Simulation summary

ordered ZnTe0.5Se0.5 in R3m, #160 by AMSET without the carriers' screening of phonons (r2SCAN's bands fitted to HSE06's, with spin-orbit coupling) => AMSET carrier mobility at an n-type doping level of 10¹⁹ cm⁻³ and T = 900 K 76 cm²/(V s)
ordered PbTe0.5Se0.5 in R-3m, #166 by AMSET without the carriers' screening of phonons (r2SCAN's bands fitted to HSE06's, with spin-orbit coupling) => AMSET carrier mobility at an n-type doping level of 10¹⁹ cm⁻³ and T = 900 K 124 cm²/(V s)